Measurements on ZnTe (F-43m) find a band gap of 2.25 eV (cubic, 300 K). With PBE, we obtain for zinc telluride (F-43m, #216) a theoretical band gap of 1.39 eV.
When Cs3Bi (Fm-3m) is measured, the band gap is 0.55 eV (β). With r2SCAN+D3(BJ), we obtain for Cs3Bi (Fm-3m) a theoretical band gap of 0.91 eV.
As measured, unstrained La2O3 (P-3m1) has a band gap of 5.4 eV. With LAK, we obtain for A-lanthanum sesquioxide (-2.4% uniaxial strain parallel to [0001]) a theoretical band gap of 4.19 eV.
With GLLB-SC, we obtain for Sr4H4Br3Cl (I4mm) a theoretical band gap of 6.76 eV.